Calculated properties

Within r2SCAN, orthorhombic Fe4 Mn1 Si3 (Amm2, No. 38) is found to have a density of 6.49 g/cc, an energy relative to the most stable decomposition products of 15 meV atom⁻¹, an E_coh of 4.76 eV/atom and an electronic density of states at the Fermi level N(E_F) of 0.60 per eV per atom.
Within r2SCAN, monoclinic Se1 Zr4 (P2/c, No. 13) is found to have a density of 6.23 g/cc, an energy relative to the most stable decomposition products of 168 meV atom⁻¹, an E_coh of 5.52 eV/atom and an electronic density of states at the Fermi level N(E_F) of 0.62 per eV per atom.
BaMn2O4 (P21/m) was studied in r2SCAN+U, where its density equals 5.29 g/cc and its energy relative to the most stable decomposition products equals 11 meV atom⁻¹.
Within r2SCAN, Mg5Ta3N8 (R-3m) is found to have a density of 7.78 g/cc, an energy relative to the most stable decomposition products of 36 meV atom⁻¹, an E_coh of 5.72 eV/atom and an electronic density of states at the Fermi level N(E_F) of 0.16 per eV per atom.
monoclinic Ba1 Sb3 (C2/m, No. 12) was studied in r2SCAN, where its density equals 5.83 g/cc, its energy relative to the most stable decomposition products equals -23 meV atom⁻¹, its E_coh equals 3.11 eV/atom and its electronic density of states at the Fermi level N(E_F) equals 0.10 per eV per atom.
monoclinic Na2 O4 Pt1 Zn1 (P2/m, No. 10) was studied in r2SCAN, where its density equals 7.03 g/cc, its energy relative to the most stable decomposition products equals 19 meV atom⁻¹ and its E_coh equals 3.98 eV/atom.
Within r2SCAN, KPd6Se2 (R-3m) is found to have a density of 6.74 g/cc, an energy relative to the most stable decomposition products of 323 meV atom⁻¹, an E_coh of 3.47 eV/atom and an electronic density of states at the Fermi level N(E_F) of 0.71 per eV per atom.
Within r2SCAN, Rb4BaF5 (I4/m) is found to have a density of 2.98 g/cc, an energy relative to the most stable decomposition products of 104 meV atom⁻¹, an E_coh of 3.82 eV/atom and an electronic density of states at the Fermi level N(E_F) of 0.15 per eV per atom.
cubic quadruple perovskite CdMn₇O₁₂ was studied in r2SCAN, where its density equals 5.75 g/cc, its energy relative to the most stable decomposition products equals 22 meV atom⁻¹, its E_coh equals 4.87 eV/atom and its electronic density of states at the Fermi level N(E_F) equals 0.13 per eV per atom.
hexagonal N3 Si1 Ti4 (P6₃/mmc, No. 194) was studied in r2SCAN, where its density equals 4.99 g/cc, its energy relative to the most stable decomposition products equals 32 meV atom⁻¹, its E_coh equals 6.34 eV/atom and its electronic density of states at the Fermi level N(E_F) equals 0.45 per eV per atom.
Within r2SCAN+U, hexagonal perovskite barium nickelate is found to have a density of 6.13 g/cc and an energy relative to the most stable decomposition products of -69 meV atom⁻¹.
orthorhombic Cu3 Sn1 (Cmcm, No. 63) was studied in r2SCAN, where its density equals 9.15 g/cc, its energy relative to the most stable decomposition products equals 30 meV atom⁻¹, its E_coh equals 3.71 eV/atom and its electronic density of states at the Fermi level N(E_F) equals 0.23 per eV per atom. Measurements on Cu3 Sn1 (orthorhombic Cu3Ti type, Pmmn) find a density of 8.9 g/cm³.
Within r2SCAN+U, cubic Mn1 O6 Sr2 Zr1 (Fm3̄m, No. 225) is found to have a density of 5.58 g/cc.
Within r2SCAN, hexagonal N3 Sr1 Ta2 (P6₃/mcm, No. 193) is found to have a density of 11.22 g/cc, an energy relative to the most stable decomposition products of 287 meV atom⁻¹, an E_coh of 6.42 eV/atom and an electronic density of states at the Fermi level N(E_F) of 0.11 per eV per atom.
Within PBEsol, Ti3Sb (Pm-3n) is found to have a density of 6.45 g/cc, an energy relative to the most stable decomposition products of -35 meV atom⁻¹ and an electronic density of states at the Fermi level N(E_F) of 1.75 per eV per atom.
Within r2SCAN, monoclinic Ca1 O6 Sr2 Te1 (P2₁/c, No. 14) is found to have a density of 5.23 g/cc, an energy relative to the most stable decomposition products of -39 meV atom⁻¹ and an E_coh of 5.12 eV/atom.
orthorhombic La3 Si4 (Immm, No. 71) was studied in r2SCAN, where its density equals 5.23 g/cc, its energy relative to the most stable decomposition products equals -6 meV atom⁻¹, its E_coh equals 5.13 eV/atom and its electronic density of states at the Fermi level N(E_F) equals 0.53 per eV per atom.
monoclinic Nb1 O4 V1 (P2₁/c, No. 14) was studied in r2SCAN+U, where its density equals 5.31 g/cc and its energy relative to the most stable decomposition products equals 19 meV atom⁻¹.
tetragonal Cd2 Hg1 (I4/mmm, No. 139) was studied in r2SCAN, where its density equals 10.32 g/cc, its energy relative to the most stable decomposition products equals -2 meV atom⁻¹, its E_coh equals 0.87 eV/atom and its electronic density of states at the Fermi level N(E_F) equals 0.28 per eV per atom.
Within r2SCAN, hexagonal O11 Sr1 Ta4 (P6₃22, No. 182) is found to have a density of 7.81 g/cc, an energy relative to the most stable decomposition products of -15 meV atom⁻¹ and an E_coh of 7.28 eV/atom.
Within r2SCAN+rVV10, orthorhombic Cs2 Pt3 Se4 (Fmmm, No. 69) is found to have a density of 7.56 g/cc, an energy relative to the most stable decomposition products of -9 meV atom⁻¹ and an E_coh of 4.23 eV/atom.
tetragonal La₂CoO₄ (I4/mmm, No. 139) was studied in r2SCAN, where its density equals 7.00 g/cc and its E_coh equals 6.36 eV/atom.
Within r2SCAN, tetragonal Au2 Ba1 S2 (I4₁/amd, No. 141) is found to have a density of 7.30 g/cc, an energy relative to the most stable decomposition products of -59 meV atom⁻¹ and an E_coh of 4.06 eV/atom.
Within r2SCAN, Y4ThAs5 (Immm) is found to have a density of 6.34 g/cc, an energy relative to the most stable decomposition products of 6 meV atom⁻¹, an E_coh of 5.46 eV/atom and an electronic density of states at the Fermi level N(E_F) of 0.21 per eV per atom.